formula  symmetry  method  average volume per atom [A^3/atom]
triclinic Cs12Ba6MnMo11O48  P1  r²SCAN+U  19.8